Calculated properties

HSE06 hybrid DFT run on Be3Ac4O9 in P2_12_12_1 finished: theoretical band-gap energy = 5.30 eV
r2SCAN+rVV10 run on Al6RbCsO4N4 in C222 finished: theoretical band-gap energy = 3.99 eV